compound & system & functional & remark & ⁷¹Ga C_Q [MHz] \\
\hline
low-density a-InGaZnO$_{4}$ (ρ = 5.53 g/cm³) & Ga atom (bonded to 4 O; 3.84 Å from the defect) at interstitial H (charge -1; as H on metal; nearest metals Ga at 1.7 Å, Zn at 1.8 Å, Zn at 2.1 Å, Zn at 3.3 Å and Ga at 3.7 Å) & LAK on r2SCAN geometries & such values missed their lab check; a learned potential made the glass; usually not the lowest form at this charge; includes a lasting rearrangement of the glass & 20.7 \\